Simulation summary

reaction of W(OH)3F3 with H2O to form W(OH)4F2 and HF in the gas phase by PW6B95-D3(BJ)//ωB97X-D3(BJ) (remark: the same calculation in ωB97M-V missed its lab check on activation energies) -> ΔH‡(298 K) relative to separated reactants on the singlet surface 56.9 kJ/mol
SiH2I2* on Si-terminated C54-TiSi2(111) with 10.3 preadsorbed CH3* per nm², 1.36 nm² surface supercell by RPBE//rev-vdW-DF2 (remark: the same calculation in rev-vdW-DF2 missed its lab check on clean surfaces; the surface itself rearranges; the layer rearranges into a lower form than its reference; a pose with a barely broken bond is lower; an adsorbed state may be short-lived; it may split as it lands; the layer has a lower arrangement that the search missed; may include a further rebuilding of the surface; it binds differently on the clean surface) -> change in E_ads with respect to the pristine surface (positive = less strongly bound) -0.10 eV
aqueous oxidation of the Si-Sb bond of SiH2(OH)-SbH2 (a cluster model of antimony-doped silicon) by H2O2 with F⁻, 3 additional explicit water molecules, 1 M preassociated etchant, stepwise oxidation by ωB97M-V/SMD//B3LYP-D4 (remark: this method missed its lab check; the vibrations don't confirm a saddle) -> ΔE_elec of the Si–Sb bond-breaking transition state TS2 vs. separated reactants 8.0 kJ/mol
HF-assisted Si-O hydrolysis step in aqueous etching of SiO2 (modeled by the SiF3-OSiH3 cluster), associative attack at 1 molar etchant, with 3 more water molecules included explicitly by ωB97M-V/SMD//B3LYP-D4 (remark: this method missed its lab check; another of the molecules may react from a side branch more easily) -> ΔG‡(25 °C, largest rise from reactants or any earlier minimum) 43.6 kJ/mol, log10 of the Eyring rate constant per bond (s⁻¹) at 25 °C and 1 M etchant 5.2
the gas-phase protolysis TaH3Cp2 + CH3C(O)OH → TaH3(CH3C(O)O)Cp + CpH by ωB97M-V//ωB97X-D3(BJ) -> Eckart tunnelling correction κ for the highest-energy TS at 100 °C 5.9, Eckart tunnelling correction κ for the highest-energy TS at 200 °C 2.7, Eckart tunnelling correction κ for the highest-energy TS at 300 °C 1.9, Eckart tunnelling correction κ for the highest-energy TS at 400 °C 1.6
surface reaction Si2H6_ads → SiH3SiH2_ads + H_ads on Mo(110) with 7.1 × 10¹⁴ cm⁻² of preadsorbed F, 1.12 nm² surface supercell by RPBE//rev-vdW-DF2 (remark: the layer rearranges into a higher form than its reference, and a lower one may exist; an adsorbate has partly split; an adsorbed state may be short-lived; it may split as it lands) -> activation barrier relative to the adsorbed reactant 0.19 eV
α-cristobalite SiO2(101) with 4.9 single silanols per nm², O atom (in C4H10O2Sb; bonded to C and Sb) of the adsorbed product of the step O-H* + Sb(OEt)3 → O-Sb(OEt)2* + EtOH, coverage 0.61 per nm² by PBEsol ΔSCF on r2SCAN+rVV10 geometries (remark: not checked against measurements; the product may have lower forms; less sure, as electrons probably drifted into a level that the hole pulls down) -> core-level O 1s binding-energy shift (relative to O bonded to C and Sb in gaseous Sb(OEt)3) -0.12 eV
silicon (100) surface, initially bare with p(2×2) buckled dimers, with 3.4 × 10¹⁴ I atoms/cm² adsorbed, reaction HI(g) → I(surface) + 1/2 H2(g), surface unit cell of 1.18 nm² by HSE06//r2SCAN+rVV10 (remark: r2SCAN+rVV10 missed its lab check on metals) -> mean reaction energy between zero coverage and this coverage -1.75 eV
Mg3CdTe4 in P-43m, point defect K_Cd, chemically ordered alloy by HSE06 hybrid DFT (remark: a lower state may be missing; a charge may not be stable; a further charge may be stable; not checked against measurements) -> most positive stable charge state 1 e
an O vacancy near the interface of orthorhombic HfO2(100) on amorphous Al2O3, 0.8 Å into the orthorhombic HfO2 from interface 1, at a site bonded to 1 Al + 2 Hf by HSE06 hybrid DFT (remark: one site in one model; this method missed its lab check) -> defect charge transition energy (+2/+1) above the valence band edge of orthorhombic HfO2 4.52 eV, (+2/+1) thermodynamic charge transition level referenced to the conduction-band minimum of orthorhombic HfO2, positive downward 1.51 eV, trap energy ET − EV for the +2/+1 transition, with respect to the a-Al2O3 valence band 4.19 eV, trap level (+2/+1) below EC of a-Al2O3 1.25 eV, defect charge transition energy (+1/0) above the valence band edge of orthorhombic HfO2 4.65 eV, (+1/0) thermodynamic charge transition level referenced to the conduction-band minimum of orthorhombic HfO2, positive downward 1.38 eV
BAs in F-43m, uniaxial tension along [111] superimposed on a constant hydrostatic pressure of 8 GPa, other stress components relaxed, stress and strain relative to the hydrostatic state by r2SCAN meta-GGA -> transverse strain perpendicular to the loading direction and to [1-10] at 1% tensile strain -0.1 %, transverse strain perpendicular to the loading direction and to [1-10] at 2.5% tensile strain -0.3 %, transverse strain perpendicular to the loading direction and to [1-10] at 5% tensile strain -0.5 %, transverse strain perpendicular to the loading direction and to [1-10] at 7.5% tensile strain -0.7 %, transverse strain perpendicular to the loading direction and to [1-10] at 10% tensile strain -0.8 %, transverse strain perpendicular to the loading direction and to [1-10] at 12.5% tensile strain -0.9 %
3C-SiC in F-43m, P_Si-H_i associate, 3C polytype, charge +1, spin 1/2, about C3v symmetry, nucleus: Si with 4 C at 1.87 to 1.92 Å, 3.15 Å from the atom with the most spin, mean of 6 alike by r2SCAN on HSE06 geometries (remark: this charge is never the stable one) -> Voronoi atomic spin population ρ 0.013 electrons